Simulation summary

Within r2SCAN+rVV10, the etch step (*O)Si(OH)3 + H2O(g) → *OH + Si(OH)4(g) (H2O breaking the last Si-O back bond, with a neighbouring group of the surface as the proton's relay; once the site has reacted with 2 H2O) on amorphous SiO₂ surface bearing 4.1 OH per square nanometer (four-coordinate Si site, Si-O = 1.61/1.61/1.63/1.65 Å in the initial state, 1.63 Å bond dissociates, 1.45 nm² periodic cell) (remark: one patch of a glass that a learned potential made; one site of one small amorphous model; the surface is metastable, as it has a lower form) is found to have an E_HOMO (slab, before reaction, vs. vacuum) of -8.03 eV, a vacuum-referenced lowest unoccupied eigenvalue of the slab prior to the step of -1.81 eV, a highest occupied energy level of the slab relative to vacuum after the reaction step and removal of any gaseous product of -8.42 eV and a bottom of the slab's unoccupied states relative to vacuum at the end of the step, with any evolved gas removed of -2.21 eV.

The etch step (*Si)SiH2Cl → *SiCl + SiH2(g) (SiH2 leaving) on Si(111), with one H on each top Si atom (1.15 nm² cell) was studied in r2SCAN+rVV10 (remark: its k-points omit Γ, so the gap may be too wide), where its E_HOMO (slab, before reaction, vs. vacuum) equals -5.23 eV, its vacuum-referenced lowest unoccupied eigenvalue of the slab prior to the step equals -3.79 eV, its highest occupied energy level of the slab relative to vacuum after the reaction step and removal of any gaseous product equals -5.25 eV and its bottom of the slab's unoccupied states relative to vacuum at the end of the step, with any evolved gas removed equals -3.83 eV.

The etch step (*N)2SiF2 + CH3F(g) → (*N)SiF3 + *N(CH3) (CH3F breaking the Si-N back bond; once the site has reacted with 1 HF) on amorphous Si₃N₄ with 4.3 × 10¹⁴ F/cm² and 4.3 × 10¹⁴ NH/cm² (1.16 nm² slab cell, reaction at the Si with starting bonds of 1.58 and 1.58 Å to F and 1.72 and 1.74 Å to N, of which the 1.72 Å one is cleaved) was studied in r2SCAN+rVV10 (remark: one patch of a glass that a learned potential made; one site of one small amorphous model; the surface is metastable, as it has a lower form), where its E_HOMO (slab, before reaction, vs. vacuum) equals -6.28 eV, its vacuum-referenced lowest unoccupied eigenvalue of the slab prior to the step equals -2.10 eV, its transition-state shift in the cell's outward dipole moment, referenced to the surface before the step equals 0.29 e Å and its net charge on the reacting N atom at the transition state from Hirshfeld population analysis equals -0.30 e.